Calculations on a free-standing (100) film of 6 cation layers cut from polar orthorhombic (Pca21) HfO2 (polar axis c, with 1 H2O taken up on each face per 25 Å² cell) with one-shot HSE06 on r2SCAN+rVV10 orbitals and geometries (remark: the same calculation in r2SCAN+rVV10 missed its lab check) yield a surface energy (mean of both faces, relative to the crystal and free H2O at 0 K) of 0.42 J m-2 and an integral adsorption energy per H₂O, starting from the uncovered film (negative for exothermic uptake) of -1.748 eV.